Computed values

Co7Hf4Ge6 in #229, La-on-Hf substitution (La(Hf)), site fraction 1/8 / HSE12s / average DOS within approximately ±0.4 eV of the Fermi level 0.435 states/eV per atom
VNb4C5 in #12, (110) surface plane, 11.8-Å-thick slab / r²SCAN / work function 3.54 eV